Computed values

With DFT-r2SCAN, we obtain for MgGa2SiAs4 [I-42m] a B/G of 1.75, a longitudinal speed of sound of 5.24 km/s, a transverse acoustic velocity of 2.98 km/s, a Debye-averaged speed of sound of 3.31 km/s, a T_Debye of 346 K and a minimum lattice thermal conductivity κ_min of 0.77 W/m·K.
With DFT-r2SCAN, we obtain for ordered GeSe0.2S0.8 [C2/m] a B/G of 1.15, a longitudinal speed of sound of 4.98 km/s, a transverse acoustic velocity of 3.16 km/s, a Debye-averaged speed of sound of 3.47 km/s, a T_Debye of 380 K and a minimum lattice thermal conductivity κ_min of 0.85 W/m·K.
Calculations on Pb2Bi2Te5 [P-3m1] with r²SCAN+rVV10 yield a B/G of 2.00, a longitudinal speed of sound of 2.52 km/s, a transverse acoustic velocity of 1.38 km/s, a Debye-averaged speed of sound of 1.54 km/s, a T_Debye of 139 K and a minimum lattice thermal conductivity κ_min of 0.27 W/m·K.
Calculations on Zr2Fe3Al [R-3m] with DFT-r2SCAN (remark: metallic, and in good metals electrons carry most of the heat) yield a B/G of 1.78, a longitudinal speed of sound of 5.79 km/s, a transverse acoustic velocity of 3.28 km/s, a Debye-averaged speed of sound of 3.65 km/s, a T_Debye of 437 K and a minimum lattice thermal conductivity κ_min of 1.1 W/m·K.
With DFT-r2SCAN, we obtain for NbSbO4 [Pnna] a B/G of 2.57, a longitudinal speed of sound of 4.83 km/s, a transverse acoustic velocity of 2.44 km/s, a Debye-averaged speed of sound of 2.74 km/s, a T_Debye of 340 K and a minimum lattice thermal conductivity κ_min of 0.94 W/m·K.
With DFT-r2SCAN, we obtain for N-wollastonite (YSiO2N) [C2/c] a B/G of 1.82, a longitudinal speed of sound of 7.22 km/s, a transverse acoustic velocity of 4.07 km/s, a Debye-averaged speed of sound of 4.52 km/s, a T_Debye of 573 K and a minimum lattice thermal conductivity κ_min of 1.5 W/m·K.
With r²SCAN+rVV10, we obtain for hexagonal Bi2Ge2Te5 [P-3m1] a B/G of 1.49, a longitudinal speed of sound of 2.90 km/s, a transverse acoustic velocity of 1.72 km/s, a Debye-averaged speed of sound of 1.91 km/s, a T_Debye of 180 K and a minimum lattice thermal conductivity κ_min of 0.35 W/m·K.
Calculations on Sc3CuZn [Cmcm] with DFT-r2SCAN (remark: metallic, and in good metals electrons carry most of the heat) yield a B/G of 1.86, a longitudinal speed of sound of 5.40 km/s, a transverse acoustic velocity of 3.03 km/s, a Debye-averaged speed of sound of 3.37 km/s, a T_Debye of 374 K and a minimum lattice thermal conductivity κ_min of 0.89 W/m·K.
Calculations on YVO4 [P4/nbm] with DFT-r2SCAN yield a B/G of 2.40, a longitudinal speed of sound of 7.01 km/s, a transverse acoustic velocity of 3.63 km/s, a Debye-averaged speed of sound of 4.06 km/s, a T_Debye of 533 K and a minimum lattice thermal conductivity κ_min of 1.5 W/m·K.
Calculations on Pd3Ga2Al8 [Cmmm] with DFT-r2SCAN (remark: metallic, and in good metals electrons carry most of the heat) yield a B/G of 2.56, a longitudinal speed of sound of 5.55 km/s, a transverse acoustic velocity of 2.81 km/s, a Debye-averaged speed of sound of 3.15 km/s, a T_Debye of 367 K and a minimum lattice thermal conductivity κ_min of 0.95 W/m·K.
Calculations on SbO(SO4) [P-1] with DFT-r2SCAN yield a B/G of 1.71, a longitudinal speed of sound of 4.70 km/s, a transverse acoustic velocity of 2.70 km/s, a Debye-averaged speed of sound of 3.00 km/s, a T_Debye of 372 K and a minimum lattice thermal conductivity κ_min of 0.98 W/m·K.
With DFT-r2SCAN, we obtain for Na3Eu(CO3)3 [Ama2] a B/G of 2.00, a longitudinal speed of sound of 5.48 km/s, a transverse acoustic velocity of 3.00 km/s, a Debye-averaged speed of sound of 3.35 km/s, a T_Debye of 433 K and a minimum lattice thermal conductivity κ_min of 1.2 W/m·K.